Calculated properties

the gas-phase reaction CF2O → CFO + F was studied in a collision-limit estimate on ωB97M-V//PBE0-D3(BJ) with Lindemann falloff (remark: not checked against measurements), where its log10 of the upper limit to the rate constant in s⁻¹ at 300 °C in 100 Pa of N$_{2}$ equals -33.6.

Within a collision-limit estimate on ωB97M(2)//PBE0-D3(BJ) with Lindemann falloff, the gas-phase reaction CHCCHCCHCHO → CHCCCCHCHO + H (remark: not checked against measurements) is found to have a log10 of the upper limit to the rate constant in s⁻¹ at 300 °C in 100 Pa of N$_{2}$ of -14.5.